Computed values

When H2 adsorbed on amorphous HfO$_{2}$ with 6.7 OH/nm² after Mo(cht)(CO)$_{3}$ → Mo(cht)(CO)$_{2}$* + CO (lateral cell area: 1.19 nm²) is calculated with r2SCAN+rVV10 (remark: not checked against measurements; one patch of a glass that a learned potential made; the precursor's own reaction is doubtful; the reference surface relaxed to a lower form), the ΔE$_{ads}$ for the molecularly adsorbed state (negative = stable) is -0.11 eV.
We ran RPBE//r2SCAN+rVV10 on tetraisopropoxohafnium adsorbed on TiN(111), with a full layer of O in the places of the next N, and H on one O in three (1.62 nm² cell) (remark: not checked against measurements) and found that its ΔE$_{ads}$ for the molecularly adsorbed state (negative = stable) is -0.03 eV.
We ran rev-vdW-DF2//r2SCAN+rVV10 on MoO2Br2 adsorbed on a full inhibitor layer of (dimethylamino)trimethylsilane (bound by SiMe3(NMe2) → SiC5H14N* + ½ H2; 2.0 per nm²), less one molecule per cell, on clean (110) facet of W (lateral cell area: 1.48 nm²) (remark: not checked against measurements) and found that its ΔE$_{ads}$ for the molecularly adsorbed state (negative = stable) is -4.63 eV.
When bis(1-dimethylamino-2-propoxo)nickel adsorbed on a full inhibitor layer of (dimethylamino)trimethylsilane (bound by SiMe3(NMe2) + H* → SiC3H9* + C2H7N; 2.8 per nm²) on a-SiO$_{2}$ (4.1 OH/nm²) (lateral cell area: 1.45 nm²) is calculated with HSE06-D3(BJ)//r2SCAN+rVV10 (remark: not checked against measurements; crowded by its periodic images; one patch of a glass that a learned potential made; the slab has a lower form), the ΔE$_{ads}$ for the molecularly adsorbed state (negative = stable) is -0.68 eV.